{"formula": "Lu2Si2O7", "sg": "C2/m", "xc": "r²SCAN", "Debye temperature (elastic) [K]": 473.4}
{"formula": "orthorhombic RuW3Ni2Ag2Al8", "sg": "Fmmm", "xc": "HSE06", "Debye temperature (elastic) [K]": 395.8}